Simulation summary

Q: What does PBE+SOC give for palladium (at a pressure of 4.5 GPa)?
A: The calculated bandgap energy is 0.0 eV.
In experiments on Pd (Fm-3m) at ambient pressure, the band gap is 0 eV (a metal, no gap).

Q: What does rev-vdW-DF2 give for ordered W0.5Mo0.5Se0.5Te1.5 (space group No. 156) (biaxial ε_∥ = -0.8%, (0001) plane)?
A: The ΔE vs. the undeformed cell is 1.709 meV per atom and the mean biaxial stress (tension positive) is -1.372 GPa.

Task: estimate the PBE result for NbWSi4 (space group C2/m).
Answer: average volume per atom 14 Å3/atom

Q: What does GLLB-SC give for GeTiO4 (space group No. 113) (biaxial ε_∥ = +1.6%, (001) plane)?
A: The calculated E_g (direct) is 3.551 eV.

Q: What does PBEsol give for YGaN2 (space group No. 166)?
A: The bulk modulus K is 186 GPa.

Task: estimate the PBEsol result for a two-dimensional crystal of Sn3SSe5.
Answer: CBM effective mass 0.32 m0

Task: estimate the PBEsol result for ordered Ga0.2Al0.8Sb (space group No. 44) (biaxial ε_∥ = -1.5%, (010) plane).
Answer: average volume per atom 29 Å3/atom

Task: estimate the LDA result for Cu2ScAlO4 (space group No. 164) (remark: doubtful).
Answer: direction-averaged hole mass m_h (harmonic mean) 1.058 m0